{"formula": "omega-phase Ti", "case": "substitutional scandium dopant (14-fold site), 1 in 36", "xc": "PET-OMat-S (machine-learned potential)", "substitutional energy [eV]": 0.30}
{"formula": "Ni3Au5", "sg": "Cmmm", "case": "Ag substituting for Au (site 1 of 3), 1 in 20", "xc": "MACE-MPA-0 (machine-learned potential)", "substitutional energy [eV]": -0.03}
{"formula": "intermetallic La2IrIn8", "sg": "Cmmm, #65", "case": "hafnium atom occupying a lanthanum lattice site, 1 in 6", "xc": "DFT (PBEsol)", "substitutional energy [eV]": 1.83}
{"formula": "GaBaP2O8", "sg": "C2/m, #12", "case": "selenium atom occupying a phosphorus lattice site, 1 in 8", "xc": "r2SCAN+D4", "remark": "doubtful: it includes the strain energy of another functional's geometry", "substitutional energy [eV]": 4.66}
{"formula": "famatinite (Cu3SbS4)", "case": "tantalum atom occupying an antimony lattice site, 1 in 4", "xc": "r2SCAN+SOC", "remark": "doubtful: it includes the strain energy of another functional's geometry", "substitutional energy [eV]": -2.77}
{"formula": "In2AgSbTe2", "sg": "Cm, #8", "case": "zinc atom occupying an indium lattice site, 1 in 12", "xc": "r2SCAN meta-GGA", "substitutional energy [eV]": 0.19}
{"formula": "intermetallic Ir4Ni", "sg": "R-3m, #166", "case": "copper atom occupying a nickel lattice site, 1 in 7", "xc": "r2SCAN+rVV10", "substitutional energy [eV]": 0.07}
{"formula": "intermetallic WMoIrRh", "sg": "Pmmm, #47", "case": "manganese atom occupying a rhodium lattice site, 1 in 8", "xc": "r2SCAN meta-GGA", "substitutional energy [eV]": 0.90}
{"formula": "intermetallic ScPdSn", "sg": "P-62c, #190", "case": "cadmium atom occupying a palladium lattice site (10-fold site), 1 in 12", "xc": "r2SCAN meta-GGA", "remark": "doubtful", "substitutional energy [eV]": 1.53}
{"formula": "hafnium zirconium tin selenide (Hf2ZrSn2Se10)", "sg": "P-1, #2", "case": "sulfur atom occupying a selenium lattice site (next to 1 Hf and 2 Sn), 1 in 20", "xc": "HSE06+D3(BJ)", "remark": "doubtful: it includes the strain energy of another functional's geometry", "substitutional energy [eV]": -0.26}
{"formula": "intermetallic ZrCuGa", "sg": "Pnma, #62", "case": "iron atom occupying a copper lattice site, 1 in 8", "xc": "SevenNet-0 (machine-learned potential)", "substitutional energy [eV]": 0.09}
{"formula": "In2AlAs3", "sg": "Pm", "case": "Sn substituting for Al (site 1 of 2), 1 in 4", "xc": "OFR2", "remark": "doubtful: it includes the strain energy of another functional's geometry", "substitutional energy [eV]": 1.45}
{"formula": "intermetallic Cu3Sn", "sg": "P63/mmc, #194", "case": "iridium atom occupying a tin lattice site, 1 in 6", "xc": "MS-B86bl", "remark": "doubtful: it includes the strain energy of another functional's geometry", "substitutional energy [eV]": 1.00}
{"formula": "magnesium cadmium oxide (Mg3CdO4)", "sg": "Pmn21, #31", "case": "copper atom occupying a cadmium lattice site, 1 in 4", "xc": "BEEF-vdW", "remark": "doubtful: it includes the strain energy of another functional's geometry", "substitutional energy [eV]": 1.87}
{"formula": "KC", "sg": "I41/acd", "case": "P substituting for C, 1 in 16", "xc": "DFT (PBEsol)", "substitutional energy [eV]": 0.51}
{"formula": "BiAs3S6", "sg": "P21/m, #11", "case": "antimony atom occupying a sulfur lattice site (site 1 of 6), 1 in 24", "xc": "BEEF-vdW", "remark": "doubtful: it includes the strain energy of another functional's geometry", "substitutional energy [eV]": 0.79}
{"formula": "GaIn2As2Sb", "sg": "P1, #1", "case": "zinc atom occupying a gallium lattice site (next to 3 As and 1 Sb), 1 in 6", "xc": "PET-MAD-S 1.6 (machine-learned potential)", "substitutional energy [eV]": 0.31}
{"formula": "MgK2C2O6", "sg": "R-3m, #166", "case": "boron atom occupying a carbon lattice site, 1 in 8", "xc": "vdW-DF-C09", "remark": "doubtful: it includes the strain energy of another functional's geometry", "substitutional energy [eV]": -1.10}
{"formula": "scandium silicide (Sc5Si3)", "sg": "P63/mcm, #193", "case": "tungsten atom occupying a scandium lattice site (15-fold site), 1 in 30", "xc": "optB88-vdW", "remark": "doubtful: it includes the strain energy of another functional's geometry", "substitutional energy [eV]": 1.88}
{"formula": "C40 CrSi2", "sg": "P6222", "case": "Ir substituting for Si, 1 in 18", "xc": "DFT (PBEsol)", "substitutional energy [eV]": 1.82}
{"formula": "SrY2Al9", "sg": "R-3m", "case": "K substituting for Sr, 1 in 4", "xc": "DFT (PBEsol)", "substitutional energy [eV]": 1.45}
{"formula": "Fe13Ge3", "sg": "Pm-3m", "case": "Os substituting for Fe (site 2 of 4), 1 in 26", "xc": "MACE-MPA-0 (machine-learned potential)", "substitutional energy [eV]": 0.65}
{"formula": "ScTiCu4Al2", "sg": "P4/mmm", "case": "Si substituting for Al (14-fold site), 1 in 8", "xc": "r2SCAN+SOC", "substitutional energy [eV]": 0.51}
{"formula": "Ga4PAs3", "sg": "P-4m2, #115", "case": "tellurium atom occupying a phosphorus lattice site, 1 in 4", "xc": "DFT (PBEsol)", "remark": "doubtful", "substitutional energy [eV]": 1.07}